| Crystal | Symmetry | Case | Theory | Remark | Total spin moment ms of the cell [μB] | Maximum site-projected spin moment [μB] |
|---|---|---|---|---|---|---|
| wurtz-stannite Cu2ZnSiS4 | - | I-on-S substitution (site 2 of 3), 1 in every 16 substituted | BLYP | - | 1 | 0.343 |
| cubic KAt | Fm-3m | neutral H at an interstitial site, 32-atom host supercell | DFT-PBEsol | - | 1 | 0.651 |
| cubic TiMnRhSn | F-43m | Fe-on-Mn substitution, 1 in every 8 substituted | DFT-r2SCAN | doubtful: the moment doesn't fit the electron count, so bands are partly filled on this k-mesh | 23.15 | 3.841 |
| cubic Fr2AgSbCl6 | Fm-3m | neutral interstitial Cl, 30-atom host supercell | DFT-PBEsol | doubtful: the moment doesn't fit the electron count, so bands are partly filled on this k-mesh | 0.690 | 0.368 |
| rhombohedral NaAcTe2 | R-3m | neutral Li at an interstitial site, 28-atom host supercell | SCAN+rVV10 | doubtful | 0.245 | 0.023 |
| rhombohedral GeSi5 | R3 | neutral vacancy on the Ge sublattice (site 1 of 2), 48-atom host supercell | DFT-r2SCAN | - | 2 | 0.267 |
| monoclinic K2Mn3S4 | P2/c | neutral vacancy on the Mn sublattice (site 2 of 2), 36-atom host supercell | DFT-PBEsol | not the ground state | 53 | 4.133 |
| triclinic ZnIn2VO6 | P1 | neutral vacancy on the In sublattice (site 1 of 2), 30-atom host supercell | DFT-PBEsol | - | 0.000 | 0.000 |